At the DFT-r2SCAN level, Fe2CoGaN (P4/mmm, No. 123) shows an electric field gradient Vzz at Ga of -0.78 ×10²¹ V/m², an asymmetry parameter of the electric field gradient at Ga of 0.00, a Ga quadrupolar coupling magnitude of 3.24 MHz, a highest Ga NQR frequency of 1.62 MHz, an electric field gradient Vzz at N of 0.97 ×10²¹ V/m² and an asymmetry parameter of the electric field gradient at N of 0.00. According to DFT-r2SCAN, ZrAl8C7 (R-3m, No. 166) has an electric field gradient Vzz at Zr of 0.67 ×10²¹ V/m², an asymmetry parameter of the electric field gradient at Zr of 0.00, a Zr quadrupolar coupling magnitude of 2.83 MHz and a highest Zr NQR frequency of 0.850 MHz. According to r²SCAN+rVV10, CsRb2AlS3 (C2/m, No. 12) has an electric field gradient Vzz at Cs of 6.33 ×10²¹ V/m², an asymmetry parameter of the electric field gradient at Cs of 0.55, a Cs quadrupolar coupling magnitude of 0.525 MHz, a highest Cs NQR frequency of 0.109 MHz, an electric field gradient Vzz at Al of 1.97 ×10²¹ V/m² and an asymmetry parameter of the electric field gradient at Al of 0.54. According to DFT-r2SCAN, Fe2NbIn (P4/mmm, No. 123) has an electric field gradient Vzz at In of 11.7 ×10²¹ V/m², an asymmetry parameter of the electric field gradient at In of 0.00, an In quadrupolar coupling magnitude of 219 MHz and a highest In NQR frequency of 36.5 MHz. At the DFT-r2SCAN level, CeRu4Sn6 (I-42m, No. 121) shows an electric field gradient Vzz at Ru of 4.92 ×10²¹ V/m², an asymmetry parameter of the electric field gradient at Ru of 0.00, a Ru quadrupolar coupling magnitude of 54.7 MHz and a highest Ru NQR frequency of 16.4 MHz. At the DFT-r2SCAN level, NbPd2Cu (I4/mmm, No. 139) shows an electric field gradient Vzz at Nb of 2.81 ×10²¹ V/m², an asymmetry parameter of the electric field gradient at Nb of 0.00, a Nb quadrupolar coupling magnitude of 21.7 MHz, a highest Nb NQR frequency of 3.62 MHz, an electric field gradient Vzz at Pd of -1.16 ×10²¹ V/m² and an asymmetry parameter of the electric field gradient at Pd of 0.00. According to DFT-r2SCAN, Ca2Ag5 (Ibam, No. 72) has an electric field gradient Vzz at Ca of 1.15 ×10²¹ V/m², an asymmetry parameter of the electric field gradient at Ca of 0.96, a Ca quadrupolar coupling magnitude of 1.13 MHz and a highest Ca NQR frequency of 0.218 MHz. According to r²SCAN+rVV10, P2S3 (Pmn2_1, No. 31) has an electric field gradient Vzz at P of -11.1 ×10²¹ V/m² and an asymmetry parameter of the electric field gradient at P of 0.05. According to r²SCAN+rVV10, ordered SrI0.5Cl1.5 (Amm2, No. 38) has an electric field gradient Vzz at I of 12.5 ×10²¹ V/m², an asymmetry parameter of the electric field gradient at I of 0.76, an I quadrupolar coupling magnitude of 208 MHz and a highest I NQR frequency of 57.2 MHz. At the r²SCAN+rVV10 level, Cs3WS4 (Pnma, No. 62) shows an electric field gradient Vzz at W of -14.1 ×10²¹ V/m² and an asymmetry parameter of the electric field gradient at W of 0.20. According to DFT-r2SCAN, Y2Ir4ZnGe3 (P-4m2, No. 115) has an electric field gradient Vzz at Y of 2.59 ×10²¹ V/m², an asymmetry parameter of the electric field gradient at Y of 0.06, an electric field gradient Vzz at Zn of -0.81 ×10²¹ V/m², an asymmetry parameter of the electric field gradient at Zn of 0.00, a Zn quadrupolar coupling magnitude of 2.39 MHz and a highest Zn NQR frequency of 0.718 MHz. According to DFT-r2SCAN, Pr(SO4)Cl (P21/c) has an electric field gradient Vzz at S of -1.57 ×10²¹ V/m², an asymmetry parameter of the electric field gradient at S of 0.91, a S quadrupolar coupling magnitude of 2.64 MHz, a highest S NQR frequency of 1.49 MHz, an electric field gradient Vzz at Cl of -3.94 ×10²¹ V/m² and an asymmetry parameter of the electric field gradient at Cl of 0.55. According to r²SCAN+U+rVV10, K3Cu2PuCl9 (C2/m, No. 12) has an electric field gradient Vzz at Cu of -4.40 ×10²¹ V/m², an asymmetry parameter of the electric field gradient at Cu of 0.06, a Cu quadrupolar coupling magnitude of 23.4 MHz and a highest Cu NQR frequency of 11.7 MHz. At the DFT-r2SCAN level, Y3Rh4Ge4 (Immm, No. 71) shows an electric field gradient Vzz at Rh of -5.60 ×10²¹ V/m² and an asymmetry parameter of the electric field gradient at Rh of 0.62. According to r²SCAN+rVV10, C10H9BrClNO2 (P2_1, No. 4) has an electric field gradient Vzz at N of -8.61 ×10²¹ V/m², an asymmetry parameter of the electric field gradient at N of 0.35, a N quadrupolar coupling magnitude of 4.25 MHz, a highest N NQR frequency of 3.56 MHz, an electric field gradient Vzz at Br of 74.1 ×10²¹ V/m² and an asymmetry parameter of the electric field gradient at Br of 0.13. According to DFT-r2SCAN, Li3CdSi (Cmcm, No. 63) has an electric field gradient Vzz at Cd of 5.94 ×10²¹ V/m², an asymmetry parameter of the electric field gradient at Cd of 0.91, an electric field gradient Vzz at Si of -0.97 ×10²¹ V/m² and an asymmetry parameter of the electric field gradient at Si of 0.85. According to DFT-r2SCAN, Ta2MoCo (P4/mmm) has an electric field gradient Vzz at Ta of 6.39 ×10²¹ V/m², an asymmetry parameter of the electric field gradient at Ta of 0.00, a Ta quadrupolar coupling magnitude of 490 MHz, a highest Ta NQR frequency of 105 MHz, an electric field gradient Vzz at Mo of 4.52 ×10²¹ V/m² and an asymmetry parameter of the electric field gradient at Mo of 0.00. According to DFT-r2SCAN, Rh2Te (Pnma, No. 62) has an electric field gradient Vzz at Te of -6.83 ×10²¹ V/m² and an asymmetry parameter of the electric field gradient at Te of 0.23. According to DFT-r2SCAN, La6CoAg2N (P2_1/c, No. 14) has an electric field gradient Vzz at N of 0.89 ×10²¹ V/m², an asymmetry parameter of the electric field gradient at N of 0.37, a N quadrupolar coupling magnitude of 0.438 MHz and a highest N NQR frequency of 0.368 MHz. According to DFT-r2SCAN, La4AgN (Pmmn, No. 59) has an electric field gradient Vzz at Ag of 9.13 ×10²¹ V/m², an asymmetry parameter of the electric field gradient at Ag of 0.91, an electric field gradient Vzz at N of 1.91 ×10²¹ V/m², an asymmetry parameter of the electric field gradient at N of 0.31, a N quadrupolar coupling magnitude of 0.944 MHz and a highest N NQR frequency of 0.782 MHz. At the r²SCAN+rVV10 level, HfSnCl6 (P-31c, No. 163) shows an electric field gradient Vzz at Cl of -6.59 ×10²¹ V/m², an asymmetry parameter of the electric field gradient at Cl of 0.54, a Cl quadrupolar coupling magnitude of 13.0 MHz and a highest Cl NQR frequency of 6.82 MHz. At the DFT-r2SCAN level, K3GaO3 (C2/m) shows an electric field gradient Vzz at Ga of 9.04 ×10²¹ V/m², an asymmetry parameter of the electric field gradient at Ga of 0.34, a Ga quadrupolar coupling magnitude of 37.4 MHz and a highest Ga NQR frequency of 19.0 MHz. According to r²SCAN+rVV10, Ba4PSe2Br (P2/m, No. 10) has an electric field gradient Vzz at P of 0.93 ×10²¹ V/m², an asymmetry parameter of the electric field gradient at P of 0.08, an electric field gradient Vzz at Br of -3.35 ×10²¹ V/m², an asymmetry parameter of the electric field gradient at Br of 0.23, a Br quadrupolar coupling magnitude of 25.0 MHz and a highest Br NQR frequency of 12.6 MHz. According to r²SCAN+rVV10, KHgI3 (Pna2_1, No. 33) has an electric field gradient Vzz at K of -0.48 ×10²¹ V/m², an asymmetry parameter of the electric field gradient at K of 0.33, a K quadrupolar coupling magnitude of 0.693 MHz and a highest K NQR frequency of 0.353 MHz.